Relaxed structures from a DFT study of interstitial H in BN (P63/mmc)

They can include metastable forms and reference structures, such as a clean host or a free molecule. Learned potentials proposed many of the starting structures, and made any amorphous part.

A periodic cell (B84HN84, charge -1), relaxed in HSE06:
169
Lattice="-8.764 6.5056 -6.661 -8.764 6.5056 6.661 8.764 6.5056 -6.661" pbc="T T T"
B -1.248 12.288 -11.668
N -1.25 13.736 -11.653
N 0.002 11.567 -11.65
B -1.255 9.391 -8.379
B 1.247 9.391 -8.379
N -2.506 10.114 -8.372
N -0.004 10.114 -8.397
N 2.497 10.114 -8.372
B -2.508 11.559 -8.38
B -0.004 11.56 -8.395
N -3.759 12.281 -8.361
N -1.256 12.283 -8.398
B -3.764 13.727 -8.352
B -1.257 13.728 -8.382
N -2.509 14.45 -8.364
B -6.261 9.382 -8.301
B -3.757 9.388 -8.343
B 3.749 9.389 -8.343
N -5.008 10.111 -8.332
B -5.011 11.554 -8.341
N -6.263 12.272 -8.322
B -6.267 13.72 -8.301
N -5.013 14.446 -8.325
B -5.024 15.898 -8.311
N -6.266 16.615 -8.279
N 0.003 11.566 -5.37
B 0.003 10.129 -5.202
B -1.242 12.285 -5.203
N -1.247 9.4 -5.12
N 1.252 9.4 -5.12
B -2.498 10.123 -5.089
B 2.503 10.123 -5.089
N -2.498 11.567 -5.12
N -1.248 13.732 -5.121
N -6.256 5.06 -4.99
N -3.751 5.06 -4.989
N -1.249 5.061 -5
N 1.254 5.061 -5
N 3.756 5.06 -4.989
N 6.261 5.06 -4.99
B -7.511 5.783 -5.007
B -5.006 5.783 -4.993
B -2.501 5.785 -4.997
B 0.002 5.786 -5.006
B 2.506 5.785 -4.997
B 5.011 5.783 -4.993
N -7.509 7.23 -4.992
N -5.004 7.23 -4.994
N -2.5 7.231 -5.011
N 0.003 7.231 -5.032
N 2.505 7.231 -5.011
N 5.009 7.23 -4.993
B -8.762 7.951 -4.996
B -6.258 7.952 -4.996
B -3.753 7.954 -5.01
B -1.248 7.957 -5.048
B 1.253 7.957 -5.048
B 3.758 7.954 -5.01
B 6.263 7.952 -4.996
N -8.761 9.399 -4.99
N -6.256 9.399 -4.995
N -3.751 9.399 -5.03
N 3.756 9.399 -5.03
B -10.014 10.121 -4.992
B -7.509 10.121 -4.992
B -5.003 10.121 -5.011
N -10.015 11.567 -4.99
N -7.508 11.567 -4.99
N -5.002 11.567 -5.013
B -8.761 12.291 -4.99
B -6.255 12.29 -4.997
B -3.748 12.288 -5.049
N -8.761 13.735 -4.989
N -6.255 13.735 -4.994
N -3.751 13.734 -5.032
B -10.014 14.46 -4.994
B -7.509 14.46 -4.994
B -5.003 14.458 -5.004
B -2.497 14.454 -5.049
N -10.015 15.903 -4.991
N -7.508 15.903 -4.991
N -5.003 15.903 -4.994
B -8.762 16.629 -5.007
B -6.257 16.627 -4.995
H -0.006 11.551 -3.159
B -0.004 11.552 -1.955
N -3.765 3.605 -1.671
B -3.761 5.049 -1.68
B -1.256 5.041 -1.652
B 1.248 5.041 -1.652
B -6.264 5.054 -1.719
N -7.516 5.777 -1.737
N -5.013 5.775 -1.7
N -2.509 5.767 -1.661
B -7.515 7.222 -1.721
B -5.008 7.222 -1.692
N -8.768 7.945 -1.716
N -6.263 7.944 -1.703
N -3.759 7.941 -1.664
B -11.276 9.39 -1.685
B -8.768 9.39 -1.698
B -6.26 9.39 -1.685
N -12.524 10.111 -1.661
N -10.02 10.112 -1.687
N -7.516 10.112 -1.687
N -5.012 10.111 -1.661
B -10.02 11.558 -1.681
B -7.516 11.558 -1.681
N -11.268 12.281 -1.668
N -8.768 12.281 -1.687
N -6.269 12.281 -1.668
B -11.27 13.727 -1.677
B -8.768 13.727 -1.697
B -6.266 13.727 -1.676
N -12.517 14.451 -1.662
N -10.018 14.451 -1.701
N -7.518 14.451 -1.701
N -5.019 14.451 -1.661
B -2.512 2.877 -1.639
B -0.004 2.864 -1.641
N -1.258 3.598 -1.65
N 1.249 3.598 -1.65
N -0.004 5.762 -1.643
B -2.505 7.214 -1.64
B -0.004 7.211 -1.608
N -1.258 7.927 -1.593
N 1.25 7.927 -1.593
B -3.748 9.393 -1.65
B -1.238 9.385 -1.57
B 1.23 9.385 -1.571
N -2.507 10.109 -1.617
B -15.038 11.569 -1.573
B -12.524 11.559 -1.642
B -5.012 11.559 -1.641
B -2.499 11.569 -1.572
N -13.764 12.282 -1.597
N -3.773 12.282 -1.596
B -13.772 13.725 -1.616
B -3.764 13.725 -1.615
B -1.265 13.705 -1.572
N -15.017 14.452 -1.597
N -2.519 14.452 -1.596
N -0.004 10.078 -1.528
N -1.283 12.291 -1.531
N -6.261 5.061 1.541
B -7.517 5.78 1.457
N -7.511 7.226 1.54
B -3.756 3.616 1.65
N -3.757 5.061 1.649
B -5.011 5.783 1.612
N -5.008 7.228 1.629
B -8.762 7.949 1.571
B -6.262 7.949 1.612
N -11.263 9.396 1.649
N -8.761 9.396 1.629
N -6.26 9.396 1.649
B -10.012 10.119 1.649
B -7.511 10.119 1.649
N -2.503 2.893 1.666
B -2.504 5.784 1.664
N -2.504 7.229 1.667
B -3.757 7.952 1.657
N -3.756 9.397 1.668
B -12.515 10.12 1.665
B -5.008 10.12 1.665
B -2.502 10.121 1.666
N -8.768 7.936 5.043
N -7.49 5.785 5.128
B -7.507 7.2 5.088

A periodic cell (B84HN84, charge +1), relaxed in HSE06:
169
Lattice="-8.764 6.5056 -6.661 -8.764 6.5056 6.661 8.764 6.5056 -6.661" pbc="T T T"
N 0 11.578 -11.65
N -1.252 13.747 -11.652
B -1.252 12.302 -11.65
B -6.264 9.387 -8.328
B -3.761 9.384 -8.33
B -1.257 9.383 -8.325
B 1.25 9.383 -8.325
B 3.754 9.384 -8.331
N -5.012 10.108 -8.332
N -2.508 10.107 -8.323
N -0.003 10.108 -8.31
N 2.501 10.107 -8.323
B -5.012 11.553 -8.333
B -2.509 11.552 -8.325
B -0.003 11.553 -8.323
N -6.263 12.277 -8.334
N -3.759 12.276 -8.328
N -1.255 12.276 -8.309
B -6.262 13.721 -8.329
B -3.759 13.721 -8.331
B -1.255 13.723 -8.325
N -5.011 14.445 -8.33
N -2.507 14.445 -8.328
B -5.008 15.889 -8.324
N -6.263 16.613 -8.313
N -6.261 5.072 -4.993
N -3.758 5.069 -5.004
N -1.253 5.064 -5.012
N 1.253 5.064 -5.012
N 3.758 5.069 -5.004
N 6.261 5.072 -4.993
B -7.512 5.796 -4.989
B -5.01 5.794 -4.998
B -2.506 5.785 -5.011
B 0 5.781 -5.015
B 2.507 5.785 -5.011
B 5.01 5.794 -4.998
N -7.512 7.241 -4.991
N -5.007 7.24 -5
N -2.505 7.232 -5.016
N 0 7.23 -5.021
N 2.505 7.232 -5.015
N 5.008 7.24 -4.999
B -1.255 7.939 -5.023
B 1.255 7.939 -5.023
B -8.764 7.964 -4.992
B -6.26 7.963 -4.996
B -3.757 7.957 -5.008
B 3.758 7.957 -5.008
B 6.261 7.963 -4.996
N -8.764 9.409 -4.996
N -6.259 9.409 -5
N -3.753 9.407 -5.008
N -1.252 9.398 -5.014
N 1.253 9.398 -5.014
N 3.754 9.407 -5.008
B -10.015 10.132 -4.999
B -7.513 10.132 -4.999
B -5.012 10.131 -5.008
B -2.513 10.123 -5.01
B 0 10.058 -4.977
B 2.513 10.123 -5.01
N -10.015 11.577 -5.002
N -7.513 11.577 -5.002
N -5.012 11.576 -5.014
N -2.51 11.577 -5.016
B -8.764 12.301 -5
B -6.266 12.301 -5.007
B -3.775 12.305 -5.022
B -1.312 12.331 -4.978
N -8.764 13.746 -4.997
N -6.263 13.746 -5.004
N -3.761 13.745 -5.019
N -1.258 13.745 -5.016
B -10.013 14.47 -4.997
B -7.514 14.47 -4.997
B -5.017 14.471 -5.008
B -2.52 14.477 -5.023
N -10.015 15.915 -4.992
N -7.513 15.915 -4.992
N -5.011 15.914 -5.003
B -8.764 16.638 -4.989
B -6.263 16.638 -4.994
N 0 11.573 -4.74
H 0.001 11.576 -3.704
B -2.507 2.881 -1.667
B -0.003 2.883 -1.663
N -3.759 3.602 -1.671
N -1.255 3.603 -1.671
N 1.249 3.603 -1.671
B -6.262 5.047 -1.663
B -3.759 5.048 -1.672
B -1.255 5.049 -1.672
B 1.249 5.049 -1.672
N -5.012 5.77 -1.667
N -2.508 5.771 -1.673
N -0.003 5.772 -1.672
B -7.515 7.218 -1.664
B -5.012 7.216 -1.669
B -2.509 7.215 -1.668
B -0.003 7.216 -1.663
N -8.767 7.939 -1.662
N -6.264 7.939 -1.667
N -3.76 7.939 -1.669
N -1.256 7.94 -1.662
N 1.249 7.94 -1.662
B -11.27 9.385 -1.672
B -8.767 9.386 -1.672
B -6.264 9.385 -1.672
B -3.762 9.383 -1.663
N -12.523 10.108 -1.67
N -10.019 10.108 -1.673
N -7.516 10.108 -1.673
N -5.012 10.108 -1.67
N -2.508 10.108 -1.652
B -12.522 11.553 -1.668
B -10.019 11.553 -1.675
B -7.516 11.553 -1.675
B -5.013 11.553 -1.669
N -13.776 12.276 -1.662
N -11.272 12.276 -1.673
N -8.767 12.276 -1.674
N -6.263 12.276 -1.673
N -3.759 12.276 -1.662
B -13.775 13.722 -1.663
B -11.272 13.721 -1.672
B -8.767 13.721 -1.672
B -6.263 13.721 -1.672
B -3.76 13.722 -1.663
N -15.028 14.445 -1.661
N -12.524 14.445 -1.669
N -10.02 14.445 -1.667
N -7.515 14.445 -1.667
N -5.011 14.445 -1.669
N -2.507 14.445 -1.661
N -7.516 5.77 -1.648
B -1.259 9.381 -1.641
B 1.253 9.381 -1.641
N -0.003 10.109 -1.632
B -15.022 11.551 -1.642
B -2.512 11.551 -1.642
B -0.003 11.553 -1.577
N -1.254 12.276 -1.633
B -1.256 13.727 -1.642
N -6.254 5.071 1.645
N -3.752 5.071 1.647
B -4.989 5.799 1.639
N -7.506 7.24 1.645
N -5.003 7.24 1.642
B -8.764 7.968 1.649
B -6.243 7.971 1.638
N -11.272 9.407 1.644
N -8.764 9.4 1.648
N -6.256 9.407 1.645
B -10.019 10.127 1.647
B -7.508 10.127 1.647
N -2.505 2.903 1.661
B -3.751 3.625 1.654
B -7.451 5.825 1.682
B -2.497 5.796 1.655
N -2.501 7.24 1.658
B -3.747 7.966 1.653
N -3.753 9.408 1.659
B -12.526 10.132 1.653
B -5.002 10.132 1.654
B -2.501 10.133 1.667
N -7.517 5.77 5.027
B -7.515 7.222 5.019
N -8.767 7.94 5.008
